DFT results

According to r²SCAN+rVV10, the reaction SiH(NMe2)3 → SiH(NMe2)2* + NMe2* (dissociative adsorption) on bare α-Al2O3(0001) (computational cell spanning 1.37 nm^2) has a computed energy gap of the unreacted thin slab including surface states of 5.36 eV and a computed E_gap (thin slab, incl. surface states, TS) of 4.62 eV.
According to rev-vdW-DF2, atomic Ni adsorbed on Si-terminated NiSi2(111) precovered with 5.2 Cl per nm² (1.15 nm² cell) (remark: this method missed its lab check on clean surfaces) has a formation energy referenced to solid Ni of -0.49 eV and an adsorption energy difference from the bare surface (positive if weaker) of -0.21 eV.
At the r2SCAN level, a near-interface Ge dangling bond backed by three Ge, GeO2 on Ge(001) (0.9 Å into the Ge from interface 1, total charge +1, reaction: Ge-H → bare Ge + H in a nearby bond) (remark: one path at one site in one model; a carrier stays in the bands, so the reacting atoms have another charge; not checked against measurements) shows a forward activation energy of 1.93 eV, a reverse energy barrier of 0.73 eV and an energy of reaction (final minus initial state) of 1.20 eV.
At the r²SCAN-D4/SMD//B3LYP-D4 level, the aqueous cleavage of the Si-O bond of Si(OH)3-OH by OH⁻ (4 further explicit waters, etchant at 1 mol/L, associative path) (remark: this method missed its lab check) shows a maximum Gibbs energy rise from the reactants or any minimum to a later transition state at 25 °C of 50.8 kJ/mol and a log10 of the Eyring rate constant per bond (s⁻¹) at 25 °C and 1 M etchant of 3.9.
At the HSE06 level, iridium on the hafnium site (IrHf) in monoclinic HfO2 (#14) (charge -2, spin 1/2, about C1 symmetry, nucleus: Hf with 7 O at 2.04 to 2.21 Å, 3.56 Å from the atom with the most spin) (remark: hardly checked against measurements for such a metal; this charge is never the stable one; the isotropic part lacks core polarization) shows a ¹⁷⁷Hf A-tensor eigenvalue of smallest magnitude of 4.48 MHz, a principal component of A(¹⁷⁷Hf) with the second-largest magnitude of 4.60 MHz and a ¹⁷⁷Hf HFC principal value A_ii (greatest in magnitude) of 5.84 MHz.
According to HSE06, O vacancy in amorphous In–Ga–Zn–O with a cation ratio In:Ga:Zn of 10:1:1 (averaged over 7 O sites, each coordinated by 3 In) (remark: a learned potential made the glass; not checked against measurements; the RPA puts such levels lower in energy; leaves out sites that trap nothing; some of its traps are shallow in r2SCAN, and may ionise in a larger cell) has a (2+/0) thermodynamic transition level below the conduction band edge of -0.42 eV.
At the r²SCAN+rVV10 level, the band of the bend of OH bonded to Si (mixed with the Si-O stretch of OH bonded to Si; motion of the slab's own bonds; the lower in wavenumber of 2 such; one mode per cell) at the reacting site before the step In-O-H* + HfCl4 → In-O-HfCl3* + HCl (earlier: InMe3 binds at O-H and loses Me as CH4, then H2O replaces the grafted group's Me with OH, releasing CH4 (twice)) on SiO2(101) (α-cristobalite, 4.9 single silanols/nm²) (slab model with a cell area of 1.6 nm²) (remark: not checked against measurements) shows a per-cell infrared absorption intensity for light polarized normal to the surface of 29 km/mol.
At the harmonic transition-state theory on optB88-vdW//rev-vdW-DF2 level, the reaction Ru(CH2CHCHCH2)(PhEt)* → Ru(PhEt)* + CH2CHCHCH2* on Ru(10-15) precovered with 1.2 PhEt per nm² (1.69 nm² cell, PhEt: ethylbenzene) (remark: the same calculation in rev-vdW-DF2 missed its lab check on clean surfaces' barriers; an adsorbate's ring lies on the surface, and has nearly left its metal; the barrier may be too high, as the path starts above the reactants' lowest state; the saddle has no imaginary mode on a rigid slab; may be too fast, as any rise to the separated fragments isn't counted) shows a base-10 logarithm of the forward reaction rate constant in s⁻¹ at 200 °C of 6.4, a base-10 logarithm of the forward reaction rate constant in s⁻¹ at 300 °C of 7.6 and a base-10 logarithm of the forward reaction rate constant in s⁻¹ at 400 °C of 8.5.
At the ωB97X-D3(BJ) level, the gas-phase protolysis WCl5 + CH3CH2OH → W(CH3CH2O)Cl4 + HCl shows a r(W–O) for the bond formed in the first product of 1.79 angstrom, a Mayer bond order between the newly bonded W and O atoms in the first product of 1.32, a q_Hirshfeld(W) in product 1 of 0.58 e, a length of the newly formed H–Cl bond in the second product of 1.28 angstrom and a H-Cl Mayer BO (bond formed, product 2) of 0.99.
At the r²SCAN with a full core hole level, the mean spectrum of 8 random O atoms in non-crystalline In-Zn oxide of metal composition In:Zn = 1:2 (quenched structure 4, no defects, broadening of 1 eV, energy axis shifted so the ZnO peak matches experiment) (remark: not checked against measurements; a learned potential made the glass) shows an O K-edge XAS cross section at the maximum of the sole peak of 0.96 Mb.
At the r2SCAN level, a Ga atom (bonded to 4 O; 3.36 Å from the defect) at interstitial H (charge -1; as a hydroxyl; nearest metals In at 2.6 Å, In at 2.6 Å, Ga at 2.7 Å, In at 2.7 Å and Ga at 3.0 Å) in amorphous In-Ga-Zn-O (In:Ga:Zn = 3:2:1) (remark: such values missed their lab check; a learned potential made the glass; it may ionize in a larger cell; metals trap two of the electrons, and in HSE06 such forms are almost never as stable as charge +1) shows a ⁷¹Ga NMR quadrupolar coupling parameter C_Q of 22.3 MHz and a quadrupole asymmetry parameter η of 0.79.
According to rev-vdW-DF2, an ordered monolayer of the sulfonic acid C8H18O3S (R-SO3H → RSO3* + ½ H2, R = octyl) on pristine (111) facet of Pt (coverage 3.75 molecules nm⁻², 1 per surface cell) (remark: not checked against measurements) has a monolayer formation energy per molecule from the uncoated substrate and the vapor (negative values favorable) of -1.05 eV, an area-normalized reaction energy with respect to the uncoated substrate and the vapor (negative values favorable) of -3.9 eV/nm² and a substrate workfunction (WF) before SAM deposition of 5.99 eV.
At the PBEsol (partly with r²SCAN force constants) + T-matrix and Boltzmann transport level, gold on the aluminum site (AuAl) in AlN (neutral defect with 2 unpaired electrons, concentration 1 × 10²⁰ cm⁻³, T = 300 K, RTA) (remark: the same calculation in r2SCAN missed its lab check; leaves out scattering by the defect's spin or reorientation; rough, as its electronic state depends on the k-points; sensitive to a small gap between the defect's levels) shows a frequency at which the cumulative κ_L reaches 50% of its total of 7.4 THz and a MFP below which phonons contribute 50% of the lattice thermal conductivity of 32 nm.
According to ωB97X-D3(BJ), the reactant complex of the gas-phase protolysis RuCl4 + H2O2 → Ru(OOH)Cl3 + HCl (singlet) has a distance between the Ru and Cl atoms whose bond is broken in the reaction of 2.19 angstrom, a Ru–Cl Mayer BO (bond cleaved in the reaction) of 1.00, a distance between the H and O atoms whose bond is broken in the reaction of 0.98 angstrom, a H–O Mayer BO (bond cleaved in the reaction) of 0.94, a ruthenium–oxygen distance for the bond that the reaction forms of 2.25 angstrom and a Ru–O Mayer BO (bond made in the reaction) of 0.33.
At the r2SCAN level, F migration by the interstitial mechanism in HfB2 (P6/mmm) (at the highest saddle for diffusion in three dimensions, F next to 2 B) shows a vibrational quantum of F for the lower of two modes orthogonal to the reaction coordinate (rigid host) of 47 meV and a ħω of F (stiffer of two modes perpendicular to the path, fixed host) of 85 meV.
According to harmonic transition-state theory on RPBE//rev-vdW-DF2, the reaction Ru(C6H6)(chd)* → Ru(C6H6)* + chd* on Al-terminated RuAl(100) precovered with 4.3 C2H5 per nm² (1.61 nm² cell, chd: 1,3-cyclohexadiene) (remark: only an estimate, as no saddle converged; may be too fast, as any rise to the separated fragments isn't counted; the reactant is unbound in this method, so this means little) has a base-10 logarithm of the forward reaction rate constant in s⁻¹ at 200 °C of -62.2, a base-10 logarithm of the forward reaction rate constant in s⁻¹ at 300 °C of -49.4 and a base-10 logarithm of the forward reaction rate constant in s⁻¹ at 400 °C of -40.5.
According to RPBE//rev-vdW-DF2, the reaction Si3H8* → SiH3SiH2* + SiH3* on the Co/Si termination of CoSi(100) precovered by acac at 2.6 per nm² (1.56 nm² cell, acac: acetylacetonate) (remark: not checked against measurements; an adsorbate has partly split; it may split as it lands) has an energy of reaction with all species adsorbed separately of 0.25 eV.
According to r²SCAN-D4/SMD//B3LYP-D4, the aqueous ScCl2(H2O)-NHSc(OH)2(H2O) + HF reaction (Sc–N cleavage, ScN cluster model) (3 added explicit waters, c(etchant) = 1 mol/L, via initial addition of the new group to the metal) (remark: this method missed its lab check; includes the metal's uptake of water; the metal may hold too few waters; forms with a further bridge, which can be much lower, were left out) has a relative Gibbs energy of the pre-reactive complex (25 °C, separated reactants as zero) of -97.5 kJ/mol, a ΔG‡(TS1) vs. separated reactants (Sc–F formation, 25 °C) of -72.0 kJ/mol, a Gibbs free energy of the intermediate (bond intact, new non-water ligand on the metal) relative to the separated reactants at 25 °C of -135.8 kJ/mol, a G(TS2) − ΣG(isolated reactants) for Sc–N bond breaking with 2 H transfers at 25 °C of -81.0 kJ/mol and a Gibbs free energy of the product complex relative to the separated reactants at 25 °C of -190.9 kJ/mol.
At the optB88-vdW//rev-vdW-DF2 level, the elementary step H2O* → OH* + H* over Mo(321) in the presence of 1.2 adsorbed PhEt molecules per nm² (1.67 nm² cell, PhEt: ethylbenzene) (remark: not checked against measurements) shows an energy of reaction with all species adsorbed separately of -1.77 eV.
According to RPBE on r²SCAN geometries, dissolved Pt in IrSi (Pnma) (rich limits set by the pure elements or spontaneous vacancies, ignoring other compounds) (remark: the same calculation in r2SCAN missed its lab check; this route is in doubt) has an activation energy for Ir-vacancy-mediated diffusion at equilibrium under Ir-rich conditions, referenced to the most stable site of 4.39 eV, an equilibrium activation energy for diffusion by the Si vacancy mechanism, relative to its most stable site (Ir-rich limit) of 3.88 eV, an equilibrium activation energy for diffusion by the Ir vacancy mechanism, relative to its most stable site (Si-rich limit) of 3.06 eV and an activation energy for Si-vacancy-mediated diffusion at equilibrium under Si-rich conditions, referenced to the most stable site of 7.86 eV.
According to r2SCAN, the titanium–germanium complex (TiZr–GeZr) in monoclinic ZrO2 (#14) (charge state -2) (remark: such values missed their lab check) has an O 1s XPS binding energy shift from the pristine host (initial-state approximation, one atom 0.6 Å away from the defect center) of -0.02 eV, an initial-state O 1s core-level binding-energy shift relative to the perfect crystal (single atom 2.3 Å from the defect center, lower value of the 2 inequivalent sites at that distance) of -0.36 eV, an initial-state ΔE_B(O 1s) w.r.t. perfect crystal (one atom at r = 2.3 Å from defect center, higher-valued of 2 site types at this r) of -0.18 eV, an O 1s XPS binding energy shift from the pristine host (initial-state approximation, one atom 2.5 Å away from the defect center) of -0.14 eV, an O 1s XPS binding energy shift from the pristine host (initial-state approximation, one atom 2.8 Å away from the defect center) of 0.01 eV and an initial-state O 1s core-level binding-energy shift relative to the perfect crystal (single atom 2.9 Å from the defect center, lower value of the 2 inequivalent sites at that distance) of -0.38 eV.
At the RPBE on r²SCAN geometries level, vacancy-mediated migration of lanthanum in V2AlC (#194) (Al-site substitutional–vacancy pair, vacancy also on the Al site) (remark: the same calculation in r2SCAN missed its lab check; may not be converged with the cell's size) shows a diffusion activation energy at constant vacancy concentration of 0.01 eV.
At the r²SCAN+rVV10 level, a parallel bilayer of GaSe-type AlTe in AbbA BccB stacking (registry given bottom first, anions in caps) (remark: not checked against measurements) shows an electrostatic potential difference (vacuum above minus vacuum below) of -19.1 mV, a V_top − V_bottom (mean electrostatic potential at each layer's atoms) of -21.4 mV and an electron transfer from the bottom layer to the top layer of 0.69 ×10¹² cm⁻².
According to RPBE on rescaled r²SCAN geometries, He trapped at a vacancy of Ni in NiAl (Pm-3m) (He next to 8 Al and 6 Ni, including the vacancy's formation, He taken from He gas, removed Ni referred to the pure element) (remark: not checked against measurements) has a dissolution energy neglecting zero-point vibrations of 2.95 eV and a dissolution energy with r2SCAN zero-point correction of 3.04 eV.